Computed values

r2SCAN+rVV10 gives Zr8Ir5RhCo2 [Cm] a DOS near EF (about ±0.4 eV) of 0.620 states/eV per atom and a mixing energy relative to Zr₄Rh₃Co and Zr₄Ir₃Co in the Pm structure of -7.289 meV atom⁻¹.